Computed values

Sr2Ir (Fm-3m) | r²SCAN, from the optical spectrum | ω_p,intra 3.36 eV
Cu2MnTe3 (P2_1/m) | r²SCAN, from the optical spectrum | ω_p,intra 2.73 eV
DyCuSn (P63mc), wavelength: 231, thickness: 10 | r²SCAN, from the optical spectrum | ω_p,intra 2.01 eV
Ca4MgSn3 (I4/mcm) | r²SCAN, from the optical spectrum | ω_p,intra 2.59 eV